First-principles data

Au₂O₁₁Ta₄ (Cc, no. 9), gap: HSE06, wavelength: 2000, pitch: 900, height: 1000 by r2SCAN with the gap of HSE06, with independent particles => index of refraction of the film at 2000 nm 2.36, film extinction coefficient at 2000 nm 0.00